First-principles data

We ran LAK on r²SCAN geometries on a Ga atom (bonded to 5 O; 3.89 Å from the defect) at an O vacancy holding one H (charge -1; as H on metal; the missing O was bonded to 2 In and 1 Ga; nearest metals In at 1.9 Å, In at 2.5 Å, Ga at 3.1 Å, Ga at 3.7 Å and Ga at 3.8 Å) in amorphous-phase InGaZnO4 (remark: such values missed their lab check; a learned potential made the glass; it may ionize in a larger cell; metals trap two of the electrons, and in HSE06 such forms are almost never as stable as charge +1) and found that its ⁷¹Ga quadrupolar coupling constant C_Q is 17.9 MHz.